DFT results

the aqueous cleavage of the Si-C bond of SiF3-CH2F (a cluster model of a low-k film, as made or after a plasma) by OH⁻, 3 further explicit waters, etchant at 1 mol/L, associative path
functional: ωB97M-V/SMD//B3LYP-D4
remark: this method missed its lab check; the change with temperature is unreliable
Gibbs energy barrier at 80 °C (largest rise from the reactants or any minimum reached first): 137.5 kJ/mol
log10 of the Eyring rate per bond in s⁻¹ (80 °C, 1 mol/L of etchant): -7.5

the aqueous oxidation of the Ge-Ge bond of Ge(OH)2F-GeH3 (a cluster model of germanium) by H2O2, 3 further explicit waters, etchant at 1 mol/L, multistep oxidation
functional: ωB97M-V/SMD//B3LYP-D4
remark: this method missed its lab check; the change with temperature is unreliable; ωB97M-V's barriers for Ge and SiGe are far above those from measured etch rates
Gibbs energy barrier at 80 °C (largest rise from the reactants or any minimum reached first): 127.3 kJ/mol
log10 of the Eyring rate per bond in s⁻¹ (80 °C, 1 mol/L of etchant): -6.0

the aqueous oxidation of the Si-H bond of Si-H on the dimer of a nine-atom cage cut from Si(100) and capped with H (a cluster model of silicon) by H2O2 with NH3, 3 further explicit waters, etchant at 1 mol/L, its parts already together, multistep oxidation
functional: ωB97M-V/SMD//B3LYP-D4
remark: this method missed its lab check; the change with temperature is unreliable; probably too high, as this functional overestimates saddles with a long O-O bond
Gibbs energy barrier at 80 °C (largest rise from the reactants or any minimum reached first): 127.9 kJ/mol
log10 of the Eyring rate per bond in s⁻¹ (80 °C, 1 mol/L of preassociated etchant): -6.0

scission of the Si-N bond of SiF3-N(SiH3)2 (a Si3N4 model cluster) by HF2⁻ in aqueous solution, 4 extra explicit H2O, [etchant] = 1 M, associative pathway
functional: ωB97M-V/SMD//B3LYP-D4
remark: this method missed its lab check; the change with temperature is unreliable; ωB97M-V's Si-N barriers are far below those from measured etch rates
Gibbs energy barrier at 80 °C (largest rise from the reactants or any minimum reached first): 32.5 kJ/mol
log10 of the Eyring rate per bond in s⁻¹ (80 °C, 1 mol/L of etchant): 8.1

the aqueous cleavage of the Si-H bond of Si(SiH3)2F-H (a cluster model of silicon) by water (helped by NH3), 3 further explicit waters, etchant at 1 mol/L, associative path
functional: ωB97M-V/SMD//B3LYP-D4
remark: this method missed its lab check; the change with temperature is unreliable
Gibbs energy barrier at 80 °C (largest rise from the reactants or any minimum reached first): 65.7 kJ/mol
log10 of the Eyring rate per bond in s⁻¹ (80 °C, 1 mol/L of etchant): 3.1

the aqueous cleavage of the Hf-O bond of HfF3-OSi(OH)3 (a cluster model of a silicate of Hf) by acid hydrolysis with H3O⁺, 3 further explicit waters, etchant at 1 mol/L, hydrolysis
functional: ωB97M-V/SMD//B3LYP-D4
remark: this method missed its lab check; the change with temperature is unreliable; B3LYP-D4 and ωB97M-V disagree, so the saddle may be misplaced; the metal has fewer neighbors than in many solids, so may react far more easily than its film; the metal may hold too few waters; ωB97M-V's barriers on metals are below measured ones; forms with a further bridge, which can be much lower, were left out
Gibbs energy barrier at 80 °C (largest rise from the reactants or any minimum reached first): 10.7 kJ/mol
log10 of the Eyring rate per bond in s⁻¹ (80 °C, 1 mol/L of etchant): 11.3
Gibbs energy barrier at 160 °C (largest rise from the reactants or any minimum reached first): 11.4 kJ/mol
log10 of the Eyring rate per bond in s⁻¹ (160 °C, 1 mol/L of etchant): 11.6

aqueous reaction of H3PO4 with WO2(OH)-NHWO2OH (a model cluster for the oxidised surface of tungsten nitride) that breaks the W–N bond, 1 M etchant, 3 more waters treated explicitly, bond from the metal to the incoming group forms first
functional: ωB97M-V/SMD//B3LYP-D4
remark: this method missed its lab check; the change with temperature is unreliable; the vibrations don't confirm a saddle; the metal has fewer neighbors than in many solids, so may react far more easily than its film; the metal may hold too few waters; ωB97M-V's barriers on metals are below measured ones; forms with a further bridge, which can be much lower, were left out
Gibbs energy barrier at 80 °C (largest rise from the reactants or any minimum reached first): 31.4 kJ/mol
log10 of the Eyring rate per bond in s⁻¹ (80 °C, 1 mol/L of etchant): 8.2
Gibbs energy barrier at 160 °C (largest rise from the reactants or any minimum reached first): 30.3 kJ/mol
log10 of the Eyring rate per bond in s⁻¹ (160 °C, 1 mol/L of etchant): 9.3

Si–Ge bond cleavage in SiH2(GeH3)-GeH3 (a cluster model of SiGe) by F⁻ in aqueous solution, 6 extra explicit H2O, [etchant] = 1 M, associative pathway
functional: ωB97M-V/SMD//B3LYP-D4
remark: this method missed its lab check; the change with temperature is unreliable; ωB97M-V's barriers for Ge and SiGe are far above those from measured etch rates
Gibbs energy barrier at 80 °C (largest rise from the reactants or any minimum reached first): 82.2 kJ/mol
log10 of the Eyring rate per bond in s⁻¹ (80 °C, 1 mol/L of etchant): 0.7

aqueous cleavage of the Ge-Ge bond of GeH3-GeH3 (a cluster model of germanium) by acid hydrolysis with H3O⁺, 3 additional explicit water molecules, 1 M etchant, direct pathway without adduct formation
functional: ωB97M-V/SMD//B3LYP-D4
remark: this method missed its lab check; the change with temperature is unreliable; ωB97M-V's barriers for Ge and SiGe are far above those from measured etch rates
Gibbs energy barrier at 80 °C (largest rise from the reactants or any minimum reached first): 201.8 kJ/mol
log10 of the Eyring rate per bond in s⁻¹ (80 °C, 1 mol/L of etchant): -17.0
Gibbs energy barrier at 160 °C (largest rise from the reactants or any minimum reached first): 214.7 kJ/mol
log10 of the Eyring rate per bond in s⁻¹ (160 °C, 1 mol/L of etchant): -12.9

the aqueous oxidation of the Si-H bond of Si-H on the dimer of a nine-atom cage cut from Si(100) and capped with H (a cluster model of silicon) by peracetic acid with HF, 3 further explicit waters, etchant at 1 mol/L, its parts already together, one-step oxidation
functional: ωB97M-V/SMD//B3LYP-D4
remark: this method missed its lab check; the change with temperature is unreliable
Gibbs energy barrier at 80 °C (largest rise from the reactants or any minimum reached first): 144.2 kJ/mol
log10 of the Eyring rate per bond in s⁻¹ (80 °C, 1 mol/L of preassociated etchant): -8.5

Zn–Te bond oxidation in Zn(OH)(H2O)2-TeH (ZnTe cluster model) by aqueous Br2, multistep oxidation in 1 M etchant with 3 extra explicit solvent waters
functional: ωB97M-V/SMD//B3LYP-D4
remark: this method missed its lab check; the change with temperature is unreliable; the metal has fewer neighbors than in many solids, so may react far more easily than its film; the metal may hold too few waters; ωB97M-V's barriers on metals are below measured ones
Gibbs energy barrier at 80 °C (largest rise from the reactants or any minimum reached first): 28.8 kJ/mol
log10 of the Eyring rate per bond in s⁻¹ (80 °C, 1 mol/L of etchant): 8.6

aqueous cleavage of the Si-Si bond of SiHF-Si on an edge of a ten-atom cage cut from silicon and capped with H, as on a (100) face (a cluster model of silicon) by acid hydrolysis with H3O⁺, 3 extra explicit H2O, [etchant] = 1 M, associative pathway
functional: ωB97M-V/SMD//B3LYP-D4
remark: this method missed its lab check; the change with temperature is unreliable; probably too high, as the hydronium must stay beside the bond
Gibbs energy barrier at 80 °C (largest rise from the reactants or any minimum reached first): 159.4 kJ/mol
log10 of the Eyring rate per bond in s⁻¹ (80 °C, 1 mol/L of etchant): -10.7
Gibbs energy barrier at 160 °C (largest rise from the reactants or any minimum reached first): 177.2 kJ/mol
log10 of the Eyring rate per bond in s⁻¹ (160 °C, 1 mol/L of etchant): -8.4

aqueous reaction SiF3-N(SiH3)2 + HF + H3PO4 (Si–N cleavage, silicon nitride cluster model), 3 more waters included explicitly, 1 mol dm⁻³ etchant with its components already associated, proceeds associatively
functional: ωB97M-V/SMD//B3LYP-D4
remark: this method missed its lab check; the change with temperature is unreliable; another of the molecules may react from a side branch more easily; ωB97M-V's Si-N barriers are far below those from measured etch rates
Gibbs energy barrier at 80 °C (largest rise from the reactants or any minimum reached first): 42.9 kJ/mol
log10 of the Eyring rate per bond in s⁻¹ (80 °C, 1 mol/L of preassociated etchant): 6.5
Gibbs energy barrier at 160 °C (largest rise from the reactants or any minimum reached first): 59.2 kJ/mol

the aqueous oxidation of the Si-H bond of SiH2(OH)-H by peracetic acid, 3 further explicit waters, etchant at 1 mol/L, multistep oxidation
functional: ωB97M-V/SMD//B3LYP-D4
remark: this method missed its lab check; the change with temperature is unreliable
Gibbs energy barrier at 80 °C (largest rise from the reactants or any minimum reached first): 107.1 kJ/mol
log10 of the Eyring rate per bond in s⁻¹ (80 °C, 1 mol/L of etchant): -3.0

aqueous reaction of OH⁻ and N(CH3)4⁺ with Si(NHSiH3)(NH2)2-NHSiH3 (a model cluster for Si3N4) that breaks the Si–N bond, 3 more waters included explicitly, 1 mol dm⁻³ etchant with its components already associated, proceeds associatively
functional: ωB97M-V/SMD//B3LYP-D4
remark: this method missed its lab check; the change with temperature is unreliable; ωB97M-V's Si-N barriers are far below those from measured etch rates
Gibbs energy barrier at 80 °C (largest rise from the reactants or any minimum reached first): 66.2 kJ/mol
log10 of the Eyring rate per bond in s⁻¹ (80 °C, 1 mol/L of preassociated etchant): 3.1

breaking of the silicon-silicon bond in SiH2(SiH3)-SiH3 (a molecular model of silicon) by the F⁻ ion in water, 6 extra explicit H2O, [etchant] = 1 M, associative pathway
functional: ωB97M-V/SMD//B3LYP-D4
remark: this method missed its lab check; the change with temperature is unreliable
Gibbs energy barrier at 80 °C (largest rise from the reactants or any minimum reached first): 110.0 kJ/mol
log10 of the Eyring rate per bond in s⁻¹ (80 °C, 1 mol/L of etchant): -3.4

the aqueous cleavage of the Zr-N bond of ZrF3-NH2 (a cluster model of the oxidised surface of a nitride of Zr) by water, 3 further explicit waters, in pure water, hydrolysis
functional: ωB97M-V/SMD//B3LYP-D4
remark: this method missed its lab check; the change with temperature is unreliable; the metal has fewer neighbors than in many solids, so may react far more easily than its film; the metal may hold too few waters; ωB97M-V's barriers on metals are below measured ones
Gibbs energy barrier at 80 °C (largest rise from the reactants or any minimum reached first): 47.0 kJ/mol
log10 of the Eyring rate per bond in s⁻¹ (80 °C, in pure water): 5.9
Gibbs energy barrier at 160 °C (largest rise from the reactants or any minimum reached first): 48.7 kJ/mol
log10 of the Eyring rate per bond in s⁻¹ (160 °C, in pure water): 7.1

the aqueous oxidation of the Si-Ge bond of SiF3-Ge(GeH3)3 (a cluster model of SiGe) by H2O2, 3 further explicit waters, etchant at 1 mol/L, multistep oxidation
functional: ωB97M-V/SMD//B3LYP-D4
remark: this method missed its lab check; the change with temperature is unreliable; ωB97M-V's barriers for Ge and SiGe are far above those from measured etch rates
Gibbs energy barrier at 80 °C (largest rise from the reactants or any minimum reached first): 79.2 kJ/mol
log10 of the Eyring rate per bond in s⁻¹ (80 °C, 1 mol/L of etchant): 1.2

the aqueous cleavage of the Si-Si bond of Si(OH)3-Si(SiH3)2GeH3 (a cluster model of SiGe) by OH⁻, 3 further explicit waters, etchant at 1 mol/L, associative path
functional: ωB97M-V/SMD//B3LYP-D4
remark: this method missed its lab check; the change with temperature is unreliable
Gibbs energy barrier at 80 °C (largest rise from the reactants or any minimum reached first): 55.1 kJ/mol
log10 of the Eyring rate per bond in s⁻¹ (80 °C, 1 mol/L of etchant): 4.7

the aqueous cleavage of the Si-O bond of SiF3-OSi(OH)3 (a cluster model of SiO2) by acid hydrolysis with H3O⁺, 1 further explicit water, etchant at 1 mol/L, associative path
functional: ωB97M-V/SMD//B3LYP-D4
remark: this method missed its lab check; the change with temperature is unreliable; a lower path may exist; with so few waters the barrier may be far off
Gibbs energy barrier at 80 °C (largest rise from the reactants or any minimum reached first): 113.2 kJ/mol
log10 of the Eyring rate per bond in s⁻¹ (80 °C, 1 mol/L of etchant): -3.9
Gibbs energy barrier at 160 °C (largest rise from the reactants or any minimum reached first): 127.3 kJ/mol
log10 of the Eyring rate per bond in s⁻¹ (160 °C, 1 mol/L of etchant): -2.4

HF2⁻(aq) with NH4⁺(aq) cleaving the Si-Si bond of SiH(OH)-Si on an edge of a ten-atom silicon cluster capped with H modelling a (100) surface, 3 more waters included explicitly, 1 mol dm⁻³ etchant with its components already associated, proceeds associatively
functional: ωB97M-V/SMD//B3LYP-D4
remark: this method missed its lab check; the change with temperature is unreliable
Gibbs energy barrier at 80 °C (largest rise from the reactants or any minimum reached first): 72.4 kJ/mol
log10 of the Eyring rate per bond in s⁻¹ (80 °C, 1 mol/L of preassociated etchant): 2.2